DFT results

amorphous (B$_{2}$O$_{3}$)$_{0.392}$(Al$_{2}$O$_{3}$)$_{0.275}$(SiO$_{2}$)$_{0.333}$ / r2SCAN+rVV10 (remark: a learned potential made the glass; this method failed its lab check; its conductivities tend to be low) / Allen-Feldman thermal conductivity at 300 K 0.764 W/(m K) / thermal diffusivity at 300 K 0.412 mm²/s
amorphous Ge$_{23}$Se$_{46}$S$_{31}$ (at.%) / r2SCAN+rVV10 (remark: a learned potential made the glass; its conductivities tend to be high) / Cahill-Pohl minimum thermal conductivity at 300 K 0.25 W/(m K) / Cahill-Pohl minimum thermal conductivity at high temperature 0.26 W/(m K) / longitudinal speed of sound 2.15 km/s / transverse speed of sound 1.15 km/s
amorphous O$_{66.67}$Zr$_{33.33}$, substitutional sodium impurity at the zirconium site, mean over sites / DFT-HSE06 (remark: this method failed its lab check; a learned potential made the glass) / transition level above valence band (-1/-2) 2.36 eV / transition level below conduction band (-1/-2) 2.85 eV / transition level above valence band (-2/-3) 1.55 eV / transition level below conduction band (-2/-3) 3.66 eV / transition level above valence band (-1/-3) 1.95 eV / transition level below conduction band (-1/-3) 3.25 eV
amorphous (In$_{2}$O$_{3}$)$_{0.219}$(ZnO)$_{0.438}$(Ga$_{2}$O$_{3}$)$_{0.203}$(Al$_{2}$O$_{3}$)$_{0.141}$ / r2SCAN+rVV10 (remark: a learned potential made the glass; this method failed its lab check; its conductivities tend to be low) / Allen-Feldman thermal conductivity at 300 K 0.783 W/(m K) / thermal diffusivity at 300 K 0.307 mm²/s
amorphous (HfO$_{2}$)$_{0.574}$(SiO$_{2}$)$_{0.4}$(Y$_{2}$O$_{3}$)$_{0.026}$ / r2SCAN+rVV10 (remark: a learned potential made the glass) / density 6.476 g/cm³ / Young's modulus 112.157 GPa / mean coordination of the cations 5.381 / mean bond length 1.983 Å / formation energy -3.400 eV/atom
amorphous O$_{66.67}$Ge$_{33.33}$, substitutional indium impurity at the germanium site, mean over sites / DFT-r2SCAN (remark: the same calculation in HSE06 failed its lab check; a learned potential made the glass; only 2 of 6 sites gave a value) / transition level above valence band (-1/-2) 4.96 eV
amorphous As$_{43}$Se$_{57}$ (at.%) / r2SCAN+rVV10 (remark: a learned potential made the glass) / mean Born charge (As) 1.58 e / mean Born charge (Se) -1.20 e
amorphous (In$_{2}$O$_{3}$)$_{0.25}$(SnO$_{2}$)$_{0.287}$(ZnO)$_{0.287}$(WO$_{3}$)$_{0.175}$ / r2SCAN+rVV10 (remark: a learned potential made the glass) / mean Born charge (In) 3.38 e / mean Born charge (O) -2.08 e / mean Born charge (Sn) 4.03 e / mean Born charge (W) 5.52 e / mean Born charge (Zn) 2.19 e